We ran r2SCAN on Al1 N1 V1 Zr2 (P4/mmm, #123) and found that its nitrogen electric field gradient (V_zz) is -3.15 ×10²¹ V/m², its η_Q(N) is 0.00, its magnitude of e²qQ/h at the N site is 1.56 MHz and its max. NQR freq. (N) is 1.17 MHz. When B2 Ga1 La2 Rh5 (P4/mbm, #127) is calculated with r2SCAN, the heat of formation is -0.69 eV per atom.